DFT results

Crystal & Symmetry & System & Theory & Result \\
\hline
Ni2AsI & - & (11-20) film, about 8 Å thick (on the ordered crystal's own axes) & DFT-PBE & lattice parameter along the a axis 6.038 Å; lattice constant b 6.466 Å; mean nearest-neighbour (NN) spacing 2.406 Å; vertical distance between the top and bottom atoms 6.306 Å \\
Ga₂PAs & Cm & - & DFT-PBE & lattice parameter along the a axis 6.890 Å; lattice constant b 3.979 Å; lattice parameter c 6.894 Å; volumetric mass density 4.572 g/cc; mean nearest-neighbour (NN) spacing 2.412 Å; avg. distance from P to its 4 NNs 2.411 Å \\
WMo₆C₇ & P6̄m2 & - & DFT-r2SCAN & lattice parameter along the a axis 2.915 Å; lattice parameter c 19.77 Å \\
ZrO2 & P42/nmc & Nb substituting for Zr, 1 in 8 & DFT-r2SCAN & lattice parameter along the a axis 3.600 Å; lattice parameter c 5.197 Å; average distance from the dopant site to its 4 nearest neighbors 2.005 Å; relative change in mean atomic volume -0.728 % \\
GaBP₂ & P4̄m2 & substitutional Cd impurity at the Ga site, 12.5% Cd-doped & DFT-PBE & lattice parameter along the a axis 3.493 Å; lattice parameter c 5.267 Å; average distance from the dopant site to its 4 nearest neighbors 2.442 Å; relative change in mean atomic volume 1.023 % \\
CaAl2CGe & P3m1 & - & DFT-PBE & lattice parameter along the a axis 3.846 Å; lattice parameter c 6.775 Å \\
Hg₄SSe₂Te & Amm2 & substitutional Cu impurity at the Hg site (next to 2 Se and 2 Te), 12.5% Cu-doped & DFT (LDA) & lattice parameter along the a axis 4.239 Å; lattice constant b 8.512 Å; lattice parameter c 12.07 Å; average distance from the dopant site to its 4 nearest neighbors 2.416 Å; relative change in mean atomic volume -4.940 % \\
In₂Ga₂PAs₃ & R3m & - & DFT-PBE & lattice parameter along the a axis 4.183 Å; lattice parameter c 41.01 Å \\